First-principles data

1. a-SiO2 with 2.1 OSiMe3/nm² and 2.1 OH/nm², C atom (in C6H10; bonded to 2 H and 2 C; one of 2 alike) of reacted 3-hexyne (turned into C7H13 (with CH3 from the slab, on Si)), adsorbed at an areal density of 0.69/nm²: r2SCAN ΔSCF on r2SCAN+rVV10 geometries (remark: not checked against measurements; one small patch, and a learned potential made the glass; the surface is metastable, as it has a lower form; other products may be lower) core-level C 1s binding-energy shift (relative to C bonded to 2 H and 2 C in gaseous hexyne) -1.72 eV, initial-state part of the C 1s shift (relative to C bonded to 2 H and 2 C in gaseous hexyne) -0.74 eV, final-state (screening) part of the C 1s shift (relative to C bonded to 2 H and 2 C in gaseous hexyne) -0.98 eV